Simulation summary

GGA-PBEsol predicts that a Ti dopant on a Hf site in ZrHfAsP in P-3m1 (1 in 8) has a DOS within ~0.4 eV of E_F of 0.273 states/eV per atom.
LDA predicts that a Bi substitutional (site 1 of 2) in 4H hexagonal silver (1 in 48) has a DOS within ~0.4 eV of E_F of 0.274 states/eV per atom.